Computed values

[GGA-PBEsol] OH-covered monoclinic HfO₂(1̄11) (2.3 terminal OH nm⁻², 2.3 bridging OH nm⁻²), band of the C-C stretch of CH3 bonded to C (mixed with the rock of CH3 bonded to C; bend of CH bonded to two C and Ru; the lower in wavenumber of 2 such; one mode per cell) at the reacting site after the step O-H* + Ru(EtCp)(dmpd) → O-Ru(EtCp)* + Hdmpd (dmpd = 2,4-dimethylpentadienyl), 1.3 nm² supercell (remark: such values missed their lab check in r2SCAN+rVV10; the product may have lower forms): harmonic vibrational frequency = 964 cm^-1
[r²SCAN+rVV10] Q³ α-cristobalite SiO₂(101) surface (4.9 SiOH nm⁻²), band of the Si-O stretch of OH bonded to Si (mixed with the motion of the slab's own bonds; one mode per cell) at the reacting site before the step O-MoCl4* + H2S → O-MoCl3(SH)* + HCl (earlier: MoCl5 binds at O-H and loses Cl as HCl), 1.6 nm² supercell (remark: such values missed their lab check in r2SCAN+rVV10): harmonic vibrational frequency = 906 cm^-1, harmonic wavenumber after deuteration (H → D) = 920 cm^-1